Co9TiTa2 (space group #164), (0001) plane strained biaxially by +1.5% / HSE06 hybrid DFT / mean atomic volume: 11.6 Å^3/atom
ordered In0.25Ga0.25Al0.5P0.5Sb0.5 (space group #3), (001) plane strained biaxially by +2.4% / PET-OMat-S (machine-learned potential) / lowest zone-centre optic mode frequency (negative when imaginary): 56.61 cm^-1
Cd2Cs2SSe2 (space group #12), (100) plane strained biaxially by -2% / HSE06 hybrid DFT / distance from sulfur to the furthest atom in its first coordination sphere: 2.486 Å / ε_⊥ (normal to the (100) plane): 1.739 %
TaW4Mo (space group Pm) / r2SCAN meta-GGA / mean atomic volume: 16.1 Å^3/atom
CrPb4 (space group Im-3m) / HSE06 hybrid DFT (remark: not the ground state) / mean atomic volume: 30.2 Å^3/atom
MgK2SiS4 (space group #121) / DFT-LDA / mean atomic volume: 21.7 Å^3/atom
Mn2Sr2OTe2F2 (space group #139) / HISS / effective mass of electrons: 0.53 m₀
Sc2SSe2 (space group #12) / optB88-vdW (remark: doubtful: it includes the strain energy of another functional's geometry) / formation energy per atom: -1.91 eV atom⁻¹
InLiTe2 (space group #164), external pressure of 6 GPa / PBE0+SOC / calculated direct band gap: 2.249 eV; vs experimental value: InLiTe2 (chalcopyrite, I-42d) at ambient pressure: band gap 1.46 eV
Sc4Pd3PtBi4 (space group P-43m) / PET-OMat-S (machine-learned potential) / lowest zone-centre optic mode frequency (negative when imaginary): 68.79 cm^-1
MoZn3 (space group P4/mmm), on the lattice of TaZn3 / HSEsol+SOC / near-Fermi-level density of states (DOS, window half-width ≈ 0.2 eV): 0.473 states/eV per atom / Fermi-surface average of v_F: 4.531 10⁵ m/s
Ge2Si (space group #44), -3% [001] uniaxial strain / GFN1-xTB (tight binding) (remark: doubtful: the gap is so narrow that the bands may be crossed or inverted) / calculated direct band gap: 0.568 eV
HgP2 (space group P63/mmc), at 2 GPa / rVV10 / ΔV/V_0: -6.315 %
ordered Cd0.75Hg0.25Te (space group #156) / DFT (PBEsol) / lowest zone-centre optic mode frequency (negative when imaginary): 19.95 cm^-1 / average κ_L at 300 K: 2.291 W/m·K / phonon thermal conductivity κ_ph in the plane normal to c at 300 K: 2.380 W/m·K / κ_ph ∥ c at 300 K: 2.113 W/m·K / average lattice thermal conductivity of the isotopically pure crystal at 300 K: 2.311 W/m·K
ZnInAlSe3Te (space group P1) / DFT (PBEsol) / effective mass of electrons: 0.13 m₀
SnTiZrS6 (space group #156), +1% [11-20] uniaxial strain / PET-OMAD-S+D3(BJ) (machine-learned potential) (remark: without LO-TO splitting) / highest phonon wavenumber at q = 0 (without LO–TO splitting): 369 cm^-1
SrCu2Si (space group P63/mmc) / DFT (PBEsol) / elastic constant C33: 105.5 GPa / elastic constant C44: 16.01 GPa / polycrystalline Poisson's ratio ν (Hill average): 0.290 / longitudinal wave velocity of the polycrystalline aggregate: 4.676 km s⁻¹ / polycrystalline transverse sound velocity: 2.542 km s⁻¹ / Debye temperature Θ_D from the average sound velocity: 315.8 K
Ga4Al4TeSe7 (space group P3m1), +1% uniaxial strain along [11-20] / r2SCAN+D3(BJ) / lattice parameter a: 3.792 Å / unit-cell parameter c: 32.62 Å / ρ_calc: 4.335 g/cm³ / nearest-neighbor distance averaged over all atoms: 2.463 Å / shortest bond length from Ga to its first coordination sphere: 2.420 Å / distance from gallium to the furthest atom in its first coordination sphere: 2.591 Å
Al2ZnTa (space group #123) / rev-vdW-DF2 / mean atomic volume: 15.4 Å^3/atom
SrIr2As2 (space group I4/mmm), on the lattice of SrNi2As2 / r2SCAN meta-GGA / nearest-neighbor distance averaged over all atoms: 2.593 Å / avg. NN distance at the Ir site (4 neighbors): 2.440 Å
CoMn (space group #51), (001) plane strained biaxially by +0.5% / r2SCAN meta-GGA (remark: without LO-TO splitting) / highest phonon wavenumber at q = 0 (without LO–TO splitting): 313 cm^-1
AlAuAgAsS4 (space group #1) / HSE06 hybrid DFT (remark: doubtful: it relaxed to a cell whose proportions differ from the given one's by over 8%) / hole eff. mass (directional harmonic avg.): 1.343 m₀ / G_VRH: 10.43 GPa / isotropic Young's modulus in the Voigt–Reuss–Hill (VRH) scheme: 26.62 GPa / largest normal-mode wavenumber at the simulation cell's Brillouin-zone center: 509.4 cm^-1 / polycrystalline Poisson's ratio ν (Hill average): 0.277 / longitudinal wave velocity of the polycrystalline aggregate: 2.665 km s⁻¹
LiPt2Y (space group #139), lattice parameters set to YPt2Cu values / HSE06 hybrid DFT / calculated E_g: 0.00 eV
SrBi2SnO6 (space group R3) / B1WC / calculated E_g: 3.98 eV